Calculated properties

rhombohedral Al₂B₂N₃Sb in R3m, rhombohedral by r2SCAN+rVV10 => density 4.380 g/cm³, mean distance to the closest neighbouring atom 1.786 Å, a 2.842 Å, c-axis length 38.91 Å, avg. NN distance (Al) 1.861 Å
orthorhombic WTiSi₂O₈ in Pmm2, orthorhombic, m/n superlattice, m = 2, n = 2 by PET-OMat-S (machine-learned potential) => cell volume per atom 9.8 Å³ per atom
orthorhombic PdNi₂Ta in Pmmn, orthorhombic by r²SCAN => density of states within about 0.4 eV of the Fermi energy 0.566 states/eV per atom
alpha-uranium disilicide by r²SCAN => bulk modulus K 146 GPa